DFT results

| Crystal | Space group | Method | Reflectivity for light of wavelength 450 nm [%] | Reflectivity for light of wavelength 550 nm [%] | Reflectivity for light of wavelength 633 nm [%] | Reflectivity for light of wavelength 650 nm [%] |
|---|---|---|---|---|---|---|
| tetragonal La4Al | I4/m | r2SCAN meta-GGA | 71 | 70 | 69 | 69 |
| Ho4RhIn | F-43m | r2SCAN meta-GGA | 57 | 49 | 45 | 47 |
| Sb3Te2S | P-3m1 | r2SCAN+rVV10 | 66 | 62 | 60 | 59 |
| monoclinic HfRuGa2 | P2_1/m | r2SCAN meta-GGA | 48 | 50 | 50 | 52 |
| tetragonal TiV3Fe4 | P4/mmm | r2SCAN meta-GGA | 52 | 46 | 50 | 50 |
| orthorhombic Ti2Ir5Si | Pbam | r2SCAN meta-GGA | 59 | 56 | 55 | 55 |
| hexagonal HfOsP | P-62m | r2SCAN meta-GGA | 50 | 49 | 46 | 47 |
| BaCu2Zn | R-3m | r2SCAN meta-GGA | 54 | 61 | 65 | 64 |